Calculated properties

Task: estimate the r2SCAN result for the (01-1) surface of LaBN2 (P-1).
Answer: E_surf 1.2 J m⁻²

Q: What does r2SCAN give for InGaTe (102) (No. 11)?
A: The E_surf is 0.2 J m⁻².

Q: What does r2SCAN+U+rVV10 give for CuMg2V2O8 (101) (No. 14)?
A: The E_surf is 1.1 J m⁻².

Q: What does r2SCAN+rVV10 give for MgCl6 (110) (No. 12)?
A: The E_surf is 0.2 J m⁻².

Q: What does r2SCAN give for AgMgF3 (11-20) (No. 167)?
A: The E_surf is 0.7 J m⁻².

Task: estimate the r2SCAN result for SmMn2Si2 (116) (No. 139).
Answer: E_surf 1.4 J m⁻²

Q: What does r2SCAN give for CdSnP2 chalcopyrite (103)?
A: The E_surf is 0.7 J m⁻².

Q: What does r2SCAN give for the (101) surface of Ag16Mg7SnGe8O32 (I-4) (remark: may be polar)?
A: The E_surf is 0.8 J m⁻².

Task: estimate the PBEsol result for La3CoGe3 (001) (No. 12) (spin-unpolarized).
Answer: E_surf 0.9 J m⁻²

Task: estimate the r2SCAN+rVV10 result for Rb2Ba6Sb5HO (100) (No. 140).
Answer: E_surf 0.5 J m⁻²

Q: What does PBEsol give for the (10-12) surface of Sc5Pb3 (P63/mcm)?
A: The E_surf is 1.2 J m⁻².

Task: estimate the r2SCAN+rVV10 result for Ga2SiS (102) (No. 122).
Answer: E_surf 0.9 J m⁻²

Q: What does r2SCAN+rVV10 give for Sr2MgTeO6 (100) (No. 12) (remark: may be polar)?
A: The E_surf is 1.6 J m⁻².

Task: estimate the r2SCAN+rVV10 result for Cu2HgSiTe3Se (010) (No. 8).
Answer: E_surf 0.6 J m⁻²

Task: estimate the r2SCAN result for Ho3AlN (110) (No. 221).
Answer: E_surf 1.5 J m⁻²

Task: estimate the r2SCAN+rVV10 result for BiScTe3 (01-18) (No. 160).
Answer: E_surf 0.5 J m⁻²

Task: estimate the r2SCAN+rVV10 result for PtTe (110) (No. 84).
Answer: E_surf 1.0 J m⁻²

Task: estimate the r2SCAN+rVV10 result for Tl3VSe2S2 (100) (No. 42).
Answer: E_surf 0.3 J m⁻²

Task: estimate the r2SCAN result for the (20-1) surface of monoclinic Y2O3 (C2/m).
Answer: E_surf 0.9 J m⁻²
When Y2O3 (monoclinic, C2/m) is measured, the mean surface energy is 2.78 J/m² (surface enthalpy).

Q: What does r2SCAN+rVV10 give for MgZn4O5 (11-20) (No. 156)?
A: The E_surf is 1.4 J m⁻².

Q: What does r2SCAN+rVV10 give for MgSnBi2 (112) (No. 122)?
A: The E_surf is 0.5 J m⁻².

Task: estimate the r2SCAN result for the (10-11) surface of Ca3PdCu (R3).
Answer: E_surf 0.7 J m⁻²

Task: estimate the r2SCAN result for LuWO4 (010) (No. 13).
Answer: E_surf 0.9 J m⁻²

Q: What does r2SCAN give for Tl2ZnSnSe4 (110) (No. 121) (remark: may be polar)?
A: The E_surf is 0.5 J m⁻².

Q: What does r2SCAN give for hcp Ru (10-12)?
A: The E_surf is 3.3 J m⁻².

Task: estimate the r2SCAN+rVV10 result for Ca35NbN12Te18 (1-20) (No. 1).
Answer: E_surf 0.7 J m⁻²

Task: estimate the r2SCAN result for Ta6W3Mo (31-1) (No. 11).
Answer: E_surf 2.9 J m⁻²

Q: What does r2SCAN+rVV10 give for Hg5Te4S (100) (No. 44)?
A: The E_surf is 0.3 J m⁻².

Task: estimate the r2SCAN result for gamma-MoC (10-11).
Answer: E_surf 3.5 J m⁻²

Task: estimate the r2SCAN result for Ta2PtBe2 (001) (No. 127).
Answer: E_surf 3.1 J m⁻²

Task: estimate the r2SCAN result for Nb2Be3Al (20-23) (No. 194).
Answer: E_surf 2.7 J m⁻²

Q: What does r2SCAN give for the (10-10) surface of LaPtSn (P-62m)?
A: The E_surf is 1.1 J m⁻².